Computed values

A (11-20)-oriented surface of MgTi5 (space group P-6m2, hexagonal) (7.3 Å thick layer) was studied in r2SCAN, where its mean NN distance equals 2.764 Å, its film thickness t from the outermost nuclear positions equals 6.443 Å and its minimum interatomic distance equals 2.684 Å.
Within PBEsol, a (010)-oriented surface of AgIn2Te3I (space group Cm, monoclinic) (6.7 Å thick layer) is found to have a mean NN distance of 2.710 Å, a film thickness t from the outermost nuclear positions of 5.240 Å and a minimum interatomic distance of 2.596 Å.
Within r2SCAN, the (010) surface of Sr3Al2Ge2 (space group Immm) (12.0 Å film) is found to have a mean NN distance of 2.857 Å, a film thickness t from the outermost nuclear positions of 10.14 Å and a minimum interatomic distance of 2.504 Å.
Within PBEsol, a (001)-oriented slab of MoCoNi2 (~8 Å slab cut parallel to {0001} of the hexagonal parent structure, with Ag occupying the outermost Co sites) is found to have a mean NN distance of 2.454 Å, an out-of-plane distance between the outermost atoms of 7.881 Å and a substituent–host nearest-neighbor distance in the film of 2.650 Å.
Within r2SCAN, a (100)-oriented surface of BaMg5Au2 (space group Immm, orthorhombic) (10.8 Å thick layer) is found to have a mean NN distance of 2.821 Å, a film thickness t from the outermost nuclear positions of 8.931 Å and a minimum interatomic distance of 2.658 Å.
A (001)-oriented surface of BaCdO2 (space group Pnma, orthorhombic) (6.0 Å thick layer) was studied in HSE06, where its mean NN distance equals 2.203 Å, its film thickness t from the outermost nuclear positions equals 4.954 Å and its minimum interatomic distance equals 2.084 Å.
Within r2SCAN, a (110)-oriented surface of ScPt2In (space group P4/mmm, tetragonal) (17.0 Å thick layer) is found to have a mean NN distance of 2.782 Å, a film thickness t from the outermost nuclear positions of 15.23 Å and a minimum interatomic distance of 2.686 Å.
A (001)-oriented surface of RuRh2 (space group I4/mmm, tetragonal) (17.0 Å thick layer) was studied in r2SCAN, where its mean NN distance equals 2.633 Å, its film thickness t from the outermost nuclear positions equals 14.99 Å and its minimum interatomic distance equals 2.605 Å.
Within r2SCAN, the (001) surface of SrPd4Si2 (space group P42/mnm) (7.5 Å film) is found to have a mean NN distance of 2.513 Å, a film thickness t from the outermost nuclear positions of 6.276 Å and a minimum interatomic distance of 2.392 Å.
Within HSE06, the (11-20) surface of CaHfO3 (space group R-3) (5.5 Å film) is found to have a mean NN distance of 2.039 Å, a film thickness t from the outermost nuclear positions of 4.629 Å and a minimum interatomic distance of 1.961 Å.
The (001) surface of YRh4Ge2 (space group P42/mnm) (5.8 Å film) was studied in r2SCAN, where its mean NN distance equals 2.486 Å, its film thickness t from the outermost nuclear positions equals 3.954 Å and its minimum interatomic distance equals 2.396 Å.
The (110) surface of Pt2Au (space group I4/mmm) (9.9 Å film) was studied in r2SCAN, where its mean NN distance equals 2.768 Å, its film thickness t from the outermost nuclear positions equals 8.184 Å and its minimum interatomic distance equals 2.726 Å.
The (0001) surface of Co3Al4 (space group R-3m) (12.8 Å film) was studied in r2SCAN, where its mean NN distance equals 2.402 Å, its film thickness t from the outermost nuclear positions equals 11.16 Å and its minimum interatomic distance equals 2.379 Å.
A (11-20) film of CaAuAs (about 11 Å thick (on the ordered crystal's own axes), with Sb for the outermost As) was studied in PBEsol, where its mean NN distance equals 2.702 Å, its out-of-plane distance between the outermost atoms equals 9.694 Å and its substituent–host nearest-neighbor distance in the film equals 2.605 Å.
Within r2SCAN, a (100)-oriented surface of HfCuSiAs (space group P4/nmm, tetragonal) (3.6 Å thick layer) is found to have a mean NN distance of 2.484 Å, a film thickness t from the outermost nuclear positions of 2.971 Å and a minimum interatomic distance of 2.414 Å.
The (11-20) surface of InGaF6 (space group R-3) (12.9 Å film) was studied in r2SCAN, where its mean NN distance equals 1.889 Å, its film thickness t from the outermost nuclear positions equals 12.88 Å and its minimum interatomic distance equals 1.734 Å.